According to rVV10, WTa3Se4Te4 in P3m1 has a single-crystal elastic constant C33 of 55.28 GPa, a single-crystal elastic constant C44 of 10.40 GPa and a Poisson's ratio (Voigt–Reuss–Hill average) of 0.293.
At the r2SCAN level, P4 V1 Zr3 in P3m1 shows a single-crystal elastic constant C33 of 267.8 GPa, a single-crystal elastic constant C44 of 127.1 GPa, a Poisson's ratio (Voigt–Reuss–Hill average) of 0.245, a longitudinal sound speed in the polycrystalline material of 7.036 km/s, an aggregate shear-wave velocity V_S of 4.088 km/s and a θ_D from elastic constants of 520.7 K.
According to PBEsol, Mg4 O9 Ta2 in P6_3/m has a single-crystal elastic constant C33 of 180.1 GPa, a single-crystal elastic constant C44 of 49.36 GPa, a Poisson's ratio (Voigt–Reuss–Hill average) of 0.279, a longitudinal sound speed in the polycrystalline material of 5.982 km/s, an aggregate shear-wave velocity V_S of 3.313 km/s and a θ_D from elastic constants of 492.7 K.
At the PBEsol level, ordered PbGe0.5Si2.5 in P3m1 shows a single-crystal elastic constant C33 of 133.0 GPa, a single-crystal elastic constant C44 of 29.48 GPa, a Poisson's ratio (Voigt–Reuss–Hill average) of 0.278, a longitudinal sound speed in the polycrystalline material of 4.457 km/s, an aggregate shear-wave velocity V_S of 2.470 km/s and a θ_D from elastic constants of 281.6 K.
At the HSE06 level, As1 Cs1 F6 K1 in P3m1 shows a single-crystal elastic constant C33 of 10.05 GPa, a single-crystal elastic constant C44 of 6.31 GPa, a Poisson's ratio (Voigt–Reuss–Hill average) of 0.262, a longitudinal sound speed in the polycrystalline material of 2.426 km/s, an aggregate shear-wave velocity V_S of 1.378 km/s and a θ_D from elastic constants of 169.6 K.
At the PBEsol level, Ba1 In1 Pd1 Si2 in I4mm shows a single-crystal elastic constant C33 of 122.7 GPa, a single-crystal elastic constant C44 of 33.18 GPa, a direction-averaged Drude plasma frequency of 4.205 eV, an ab-plane unscreened plasma frequency of 4.121 eV, an intraband plasma energy for polarisation parallel to the c axis of 4.370 eV and a bulk resistivity × MFP, directional mean of 20.34 10⁻¹⁶ Ω m².
According to PBEsol, Cu1 Pd2 Pt3 in P-3m1 has a single-crystal elastic constant C33 of 352.9 GPa, a single-crystal elastic constant C44 of 48.37 GPa, a direction-averaged Drude plasma frequency of 6.601 eV, an ab-plane unscreened plasma frequency of 7.229 eV, an intraband plasma energy for polarisation parallel to the c axis of 5.119 eV and a bulk resistivity × MFP, directional mean of 5.300 10⁻¹⁶ Ω m².
According to HSE06, Ni1 Si1 Zr1 in P6_3mc has a single-crystal elastic constant C33 of 257.8 GPa, a single-crystal elastic constant C44 of 120.8 GPa, a Poisson's ratio (Voigt–Reuss–Hill average) of 0.244, a longitudinal sound speed in the polycrystalline material of 6.825 km/s, an aggregate shear-wave velocity V_S of 3.973 km/s and a θ_D from elastic constants of 530.9 K.